DFT-PBEsol predicts that TiCo2Al2 (space group I4/mmm) (at 6 GPa) (remark: without LO-TO splitting) has a highest phonon wavenumber at q = 0 (without LO–TO splitting) of 350 1/cm.